Computed values

When an O atom (bonded to 1 In, 1 Ga and 1 Zn; to 2 In, 1 Ga and 1 Zn without the defect; 2.32 Å from the defect) at interstitial H (charge -1; as a hydroxyl; nearest metals Zn at 2.5 Å, In at 2.5 Å, In at 2.7 Å, Zn at 2.7 Å and Zn at 2.8 Å) in a-InGaZnO4 (cooling rate 270 K/ps) is calculated with DFT-r2SCAN (remark: such values missed their lab check; a learned potential made the glass; the structure isn't a minimum in HSE06; it may ionize in a larger cell; metals trap two of the electrons, and in HSE06 such forms are almost never as stable as charge +1; includes a lasting rearrangement of the glass), the NQCC C_Q for ¹⁷O is 3.69 MHz and the quadrupolar asymmetry is 0.39.